Q: What does RPBE//r2SCAN+rVV10 give for MoF6 adsorbed on bare Ir(111) (1.02 nm² cell) (remark: not checked against measurements; the adsorbed molecule has a nearly broken bond)?
A: The non-dissociative adsorption energy (negative if bound) is 1.12 eV.

Task: estimate the transition-state theory on r2SCAN+rVV10 result for the reaction HfCl4 → HfCl3* + Cl* at a full inhibitor layer of imidazole (bound by imidazole → C3H3N2* + ½ H2; 6.1 per nm²), less one molecule per cell, on clean (110) facet of W (1.48 nm² surface unit cell, gas-phase pressure of 10 Pa) (remark: not checked against measurements; an unconfirmed saddle; the inhibitors move aside, over an unknown barrier; the product can fall back, so it assumes a further step that takes 1 s; with estimated vibrations).
Answer: log10(net TOF / s⁻¹) at 150 °C, without competing reactions 1.9, log10(net TOF / s⁻¹) at 250 °C, without competing reactions 0.8 and log10(net TOF / s⁻¹) at 350 °C, without competing reactions -1.4

Task: estimate the transition-state theory on r2SCAN+rVV10 result for trihydrido(trimethylamine)aluminium adsorbed on a full inhibitor layer of butanethiol (bound by BuSH → C4H9S* + ½ H2; 5.7 per nm²) on clean (0001) facet of Ru (1.57 nm² surface unit cell, gas-phase pressure of 10 Pa) (remark: not checked against measurements; with estimated vibrations).
Answer: log10(equilibrium coverage) of the molecularly adsorbed species at 250 °C, as a fraction of sites and with reactions neglected -10.0

Task: estimate the ωB97M-V//r2SCAN+rVV10 result for the reaction Mo(cht)(CO)2* + H2 → MoH(cht)(CO)2* + H* (with that H on an atom that held the fragment, with further changes of bonds) on amorphous HfO2 surface with 6.7 OH per nm², after dissociative adsorption Mo(cht)(CO)3 → Mo(cht)(CO)2* + CO (simulation cell cross-section 1.19 nm²) (remark: not checked against measurements; one patch of a glass that a learned potential made; other bonds change too; the precursor's own reaction is doubtful; the reference surface relaxed to a lower form; the saddle may be that of another motion; the surface rearranged as it relaxed).
Answer: activation barrier relative to the adsorbed state 1.01 eV and transition-state energy referenced to the reactants at infinite separation 0.89 eV

Q: What does HSE06-D3(BJ)//r2SCAN+rVV10 give for the reaction Si-H* + Ge2H6 → Si-GeH3* + GeH4 on Si(110) surface with each topmost Si atom capped by one hydrogen atom (simulation cell cross-section 1.25 nm²) (remark: not checked against measurements)?
A: The reaction energy (from the separated reactants to the separated products, with the product in its lowest form found) is -0.18 eV.

Task: estimate the transition-state theory on r2SCAN+rVV10 result for the reaction MoCl5 → MoCl4* + Cl* at a full inhibitor layer of phenol (bound by phenol → C6H5O* + ½ H2; 5.6 per nm²), less one molecule per cell, on TiN (100), bare (1.78 nm² surface unit cell, gas-phase pressure of 10 Pa) (remark: not checked against measurements; each molecule is taken to wait as the bound ion; from a constrained structure, not a true saddle; its electronic state is in doubt; the adsorbed precursor is ionized, so this holds only at about one per cell; the top may be a constrained point on the way into the layer; with estimated vibrations).
Answer: log10(net TOF / s⁻¹) at 250 °C, without competing reactions -3.5, log10(net TOF / s⁻¹) at 400 °C, without competing reactions -0.7 and log10(net TOF / s⁻¹) at 550 °C, without competing reactions -0.8

Task: estimate the rev-vdW-DF2//r2SCAN+rVV10 result for the reaction Ru(tmm)(CO)3 → Ru(tmm)(CO)2* + CO (Ru(tmm)(CO)3 = tricarbonyl(trimethylenemethane)ruthenium) at a full inhibitor layer of aniline (bound by aniline + OH* → C6H6N* + H2O; 2.7 per nm²) on amorphous MoO3, OH coverage 4.1 nm⁻² (native MoOx model) (simulation cell cross-section 1.46 nm²) (remark: not checked against measurements; one patch of a glass that a learned potential made).
Answer: reaction energy with the products still adsorbed, referenced to the separated reactants 0.64 eV

Task: estimate the transition-state theory on rev-vdW-DF2//r2SCAN+rVV10 result for the reaction Hf(NO3)4 → HfN2O7* + NO2* + NO3* (in which further bonds part too) on bare cubic TaN(100), distorted (1.54 nm² cell, gas at 10 Pa) (remark: this method missed its lab check on sticking probabilities; a lower, reacted state exists; a structure isn't fully relaxed; an upper limit; its electronic state is in doubt; no saddle was found; other bonds change too; the ideal slab's distortion is peculiar to this cell).
Answer: log10(net TOF / s⁻¹) at 150 °C, without competing reactions 4.1, log10(net TOF / s⁻¹) at 250 °C, without competing reactions 4.0, log10(net TOF / s⁻¹) at 350 °C, without competing reactions 4.0 and log10(net TOF / s⁻¹) at 450 °C, without competing reactions 4.0

Q: What does optB88-vdW//r2SCAN+rVV10 give for 3-hexyne adsorbed on disordered RuO2 layer on Ru(0001), with 3.8 OH per nm² (a model of ruthenium's native oxide) (1.57 nm² cell) (remark: not checked against measurements; its electronic state is in doubt; one patch of a glass that a learned potential made)?
A: The non-dissociative adsorption energy (negative if bound) is -1.23 eV.

Q: What does transition-state theory on r2SCAN+rVV10 give for the reaction C4H9S* → C4H9* + S* at a full inhibitor layer of butanethiol (bound by BuSH → C4H9S* + ½ H2; 7.0 per nm²) on bare Rh(111) (0.99 nm² cell) (remark: this method missed its lab check on layers' densities and losses; a lower path may exist; r2SCAN+rVV10's magnetism here may be an artefact; the loss may only thin the layer; the product can fall back, so it assumes a further step that takes 1 s; the products may lie far above their lowest places; with estimated vibrations)?
A: The log10(net TOF / s⁻¹) at 150 °C, without competing reactions is -15.7, the log10(net TOF / s⁻¹) at 250 °C, without competing reactions is -12.8, the log10(net TOF / s⁻¹) at 350 °C, without competing reactions is -10.9 and the log10(net TOF / s⁻¹) at 450 °C, without competing reactions is -9.5.

Q: What does transition-state theory on HSE06-D3(BJ)//r2SCAN+rVV10 give for the reaction [C4H10O3P]H* + Ru(EtCp)2 → [C4H10O3P]Ru(EtCp)* + EtCpH (Ru(EtCp)2 = bis(ethylcyclopentadienyl)ruthenium) at a full inhibitor layer of butylphosphonic acid (bound by BuPO3H2 + OH* → PC4H10O3* + H2O; 4.5 per nm²), less one molecule per cell, on hydroxylated m-ZrO2(-111) with 4.5 bridging OH/nm² (1.33 nm² surface unit cell, gas-phase pressure of 10 Pa) (remark: not checked against measurements; the reference layer relaxed to a lower form; with estimated vibrations)?
A: The lg(k_des/s⁻¹) for gaseous product desorption, T = 250 °C is 10.4.

Q: What does transition-state theory on optB88-vdW//r2SCAN+rVV10 give for the reaction [C4H7O]* + MoO2Cl2 → Cl* + [C4H7O]MoO2Cl* at a full inhibitor layer of butanal (bound by butanal → C4H7O* + ½ H2; 6.1 per nm²), less one molecule per cell, on clean (0001) facet of Co (1.47 nm² surface unit cell, gas-phase pressure of 10 Pa) (remark: not checked against measurements; from a constrained structure, not a true saddle; the product can fall back, so it assumes a further step that takes 1 s; the reference layer relaxed to a lower form; the top may be a constrained point on the way into the layer; with estimated vibrations)?
A: The log10(net TOF / s⁻¹) at 250 °C, without competing reactions is -1.9, the log10(net TOF / s⁻¹) at 400 °C, without competing reactions is -4.4 and the log10(net TOF / s⁻¹) at 550 °C, without competing reactions is -6.0.

Q: What does transition-state theory on rev-vdW-DF2//r2SCAN+rVV10 give for HfCl4 adsorbed on a full inhibitor layer of aniline (bound by aniline + OH* → C6H6N* + H2O; 3.3 per nm²), less one molecule per cell, on (0001) facet of hexagonal La2O3 bearing 10.0 hydroxyl (OH) groups per square nanometer (simulation cell cross-section 1.20 nm²) (remark: not checked against measurements; the slab has a lower form; the surface has many forms, and lower ones may exist; with estimated vibrations)?
A: The Arrhenius activation energy Ea,des for desorption of the intact molecule, T = 250 °C is 1.43 eV, the log10 of the rate coefficient for molecular desorption in s⁻¹ at 150 °C is 2.2, the log10 of the rate coefficient for molecular desorption in s⁻¹ at 250 °C is 5.4 and the log10 of the rate coefficient for molecular desorption in s⁻¹ at 350 °C is 7.6.

Task: estimate the transition-state theory on r2SCAN+rVV10 (no better than guessing on published processes) result for the initial uptake of (cyclopentadienyl)trimethoxohafnium with no inhibitor on bare Cu(111) vs. a-Al2O3 (7.2 OH/nm²) (10 Pa precursor partial pressure) (remark: this method missed its lab check on sticking probabilities; first steps on ideal surfaces, not a film's selectivity; one patch of a glass that a learned potential made; the limits are for a further step that takes 1 s or no time; the slab has a lower form; this approach missed its lab check on selectivity).
Answer: lower bound on the orders of magnitude by which uptake is faster on Cu(111) than on Al2O3 at 250 °C -2.5 and lower bound on the orders of magnitude by which uptake is faster on Cu(111) than on Al2O3 at 350 °C -4.4

Q: What does transition-state theory on r2SCAN+rVV10 give for the reaction Ru(PhEt)* + H2 → Ru(PhEt)(H2) (which leaves the surface, with the co-reactant's H-H bond parted) on amorphous Si3N4 with 4.3 NH2 and 4.3 NH per nm², carrying the product of Ru(PhEt)(Et-chd) → Ru(PhEt)* + Et-chd (1.16 nm² surface unit cell, gas-phase pressure of 10 Pa) (remark: not checked against measurements; a higher saddle may lie on the way; a lower path may exist; a spin crossing wasn't calculated; an upper limit; includes a rearrangement of the surface; its edge-sharing tetrahedra may be unusually reactive; its electronic state is in doubt; one patch of a glass that a learned potential made; the precursor's own reaction is doubtful; the reference surface relaxed to a lower form; the slab has a lower form; the surface rearranged as it relaxed)?
A: The Arrhenius parameter Ea for the rate constant from the adsorbed state at 250 °C is 0.54 eV, the log₁₀ of the Arrhenius prefactor for the surface reaction starting from the adsorbed state, in s⁻¹, at 250 °C is 10.8 and the decadic logarithm of the rate coefficient in s⁻¹ for reaction out of the adsorbed state at 250 °C is 5.6.

Task: estimate the transition-state theory on r2SCAN+rVV10 result for the reaction Hf(NMe2)4 → C8H23HfN4* + H* (by C-H scission; Hf(NMe2)4 = tetrakis(dimethylamido)hafnium) at a full inhibitor layer of aniline (bound by aniline → C6H6N* + ½ H2; 3.7 per nm²), less one molecule per cell, on clean (110) facet of Cu (1.08 nm² surface unit cell, gas-phase pressure of 10 Pa) (remark: not checked against measurements; with estimated vibrations).
Answer: Arrhenius parameter Ea for the rate constant from the adsorbed state at 250 °C 0.77 eV, log₁₀ of the Arrhenius prefactor for the surface reaction starting from the adsorbed state, in s⁻¹, at 250 °C 13.1, decadic logarithm of the rate coefficient in s⁻¹ for reaction out of the adsorbed state at 250 °C 5.7, decadic logarithm of the reverse reaction rate constant, k in s⁻¹, at 250 °C 12.4 and log10 of the reaction probability at 250 °C -1.6

Q: What does r2SCAN+rVV10 give for the reaction C4H7O* → C4H6O + H* at a full inhibitor layer of butanal (bound by butanal → C4H7O* + ½ H2; 5.4 per nm²) on clean (111) facet of Pt (simulation cell cross-section 1.67 nm²) (remark: this method missed its lab check on layers' densities and losses; the reference surface relaxed to a lower form)?
A: The activation barrier is 1.03 eV and the heat of reaction at the DFT energy level (ΔE), to adsorbed products is 0.29 eV.

Task: estimate the HSE06-D3(BJ)//r2SCAN+rVV10 result for the reaction Hf(NMe2)4 → Hf(NMe2)3* + NMe2* (Hf(NMe2)4 = tetrakis(dimethylamido)hafnium) at a full inhibitor layer of (dimethylamino)trimethylsilane (bound by SiMe3(NMe2) + H* → SiC3H9* + C2H7N; 2.8 per nm²) on hydroxyl-covered wurtzite ZnO(0001) (bridging OH coverage 5.6 nm⁻²) (simulation cell cross-section 1.44 nm²) (remark: not checked against measurements; in the adsorbed product the ligand only bridges to the surface; the polar slab has an unscreened field).
Answer: reaction energy with the products still adsorbed, referenced to the separated reactants 0.79 eV

Task: estimate the r2SCAN+rVV10 result for H2 adsorbed on amorphous Al2O3 with 7.2 OH per nm², carrying the product of O-H* + RuCpEt(CO)2 → O-RuEt(CO)2* + CpH (simulation cell cross-section 1.11 nm²) (remark: one patch of a glass that a learned potential made; the precursor's own reaction is doubtful; the slab has a lower form).
Answer: nearest molecule-to-surface H-H distance 2.35 Å and sum of the Bader net atomic charges over the adsorbed molecule 0.00 e

Q: What does transition-state theory on rev-vdW-DF2//r2SCAN+rVV10 give for the reaction MoCl5 → MoCl4* + Cl* at a full inhibitor layer of 3-hexyne (bound by hexyne + H* → C6H11*; 2.8 per nm²) on wurtzite CoO(0001) with 5.7 bridging OH per nm² (a model of native cobalt oxide) (1.40 nm² surface unit cell, gas-phase pressure of 10 Pa) (remark: not checked against measurements; from a constrained structure, not a true saddle; its electronic state is in doubt; the adsorbed precursor is ionized, so this holds only at about one per cell; this method nearly closes the oxide's gap; with estimated vibrations)?
A: The Arrhenius parameter Ea for the rate constant from the adsorbed state at 400 °C is 1.55 eV, the decadic logarithm of the rate coefficient in s⁻¹ for reaction out of the adsorbed state at 400 °C is 0.5 and the log10 of the forward rate per site in s⁻¹ at 400 °C, ignoring the reverse reaction is -5.3.

Q: What does transition-state theory on r2SCAN+rVV10 give for the reaction Ge-H* + MoF6 → Ge-F* + MoHF5 on hydrogen-passivated Si0.5Ge0.5(100)-(2×1) surface with a single H on every dimer atom (1.22 nm² surface unit cell, gas-phase pressure of 10 Pa) (remark: this method missed its lab check on sticking probabilities; a higher saddle may lie on the way; an electron probably moves on adsorption; one random arrangement of the alloy; the path was followed in a higher electronic state; with estimated vibrations)?
A: The log₁₀ of the Arrhenius prefactor for the surface reaction starting from the adsorbed state, in s⁻¹, at 250 °C is 11.2 and the decadic logarithm of the rate coefficient in s⁻¹ for reaction out of the adsorbed state at 250 °C is 1.8.

Q: What does ωB97M-V//r2SCAN+rVV10 give for the reaction Mo(CO)2(NO)* + H2 → MoH(CO)2(NO)* + H* (with that H on an atom that held the fragment) on amorphous SiO2 with 4.1 OH per nm², carrying the product of O-H* + Mo(MeCp)(CO)2(NO) → O-Mo(CO)2(NO)* + MeCpH (1.45 nm² cell) (remark: not checked against measurements; one patch of a glass that a learned potential made; the slab has a lower form)?
A: The activation barrier relative to the adsorbed state is 0.99 eV, the transition-state energy referenced to the reactants at infinite separation is 0.65 eV and the reaction energy with the products still adsorbed, referenced to the separated reactants is 0.34 eV.

Task: estimate the transition-state theory on rev-vdW-DF2//r2SCAN+rVV10 result for the reaction O-[C3H9Si]* + TiCl4 → O-TiCl3* + [C3H9Si]Cl at a full inhibitor layer of (dimethylamino)trimethylsilane (bound by SiMe3(NMe2) + H* → SiC3H9* + C2H7N; 3.4 per nm²), less one molecule per cell, on amorphous TiO2 with 4.1 OH/nm² (1.46 nm² surface unit cell, gas-phase pressure of 10 Pa) (remark: not checked against measurements; one patch of a glass that a learned potential made; with estimated vibrations).
Answer: decadic logarithm of the rate coefficient in s⁻¹ for reaction out of the adsorbed state at 250 °C 1.0

Q: What does transition-state theory on r2SCAN+rVV10 give for the reaction MoF6 → MoF5* + F* at a full inhibitor layer of butanal (bound by butanal → C4H7O* + ½ H2; 5.9 per nm²) on clean (110) facet of Mo (1.54 nm² surface unit cell, gas-phase pressure of 10 Pa) (remark: not checked against measurements; each molecule is taken to wait as the bound ion; from a constrained structure, not a true saddle; the adsorbed precursor is ionized, so this holds only at about one per cell; the inhibitors move aside, over an unknown barrier; the top may be a constrained point on the way into the layer; with estimated vibrations)?
A: The Arrhenius parameter Ea for the rate constant from the adsorbed state at 400 °C is 1.49 eV, the log₁₀ of the Arrhenius prefactor for the surface reaction starting from the adsorbed state, in s⁻¹, at 400 °C is 12.2, the decadic logarithm of the rate coefficient in s⁻¹ for reaction out of the adsorbed state at 400 °C is 1.0 and the log10 of the forward rate per site in s⁻¹ at 400 °C, ignoring the reverse reaction is 0.9.